DFT-HSE06 gives Fe on Ga's site in beta-Ga2O3 (C2/m) (octahedral Ga site, charge +2, 3 unpaired electrons) a distance from Fe to O (the 2 nearest O) of 1.82 Å, a stretching force constant between Fe and O (the 2 nearest O) of 8.2 eV/Å², a distance from Fe to O (the 3rd nearest O) of 1.85 Å, a stretching force constant between Fe and O (the 3rd nearest O) of 7.7 eV/Å², a distance from Fe to O (the 4th nearest O) of 1.91 Å and a stretching force constant between Fe and O (the 4th nearest O) of 5.0 eV/Å².